Computed values

cubic MgO [Fm-3m], silver on the magnesium site, charge +1, spin 1, about Oh symmetry, nucleus: Mg with 6 O at 2.08 to 2.13 Å, 3.01 Å from the atom with the most spin, mean of 12 alike by DD-PBE0 on HSE06 geometries (remark: the isotropic part lacks core polarization) -> isotropic ²⁵Mg hyperfine coupling a 0.53 MHz, axial ²⁵Mg hyperfine coupling b (A∥ = a + 2b) -0.09 MHz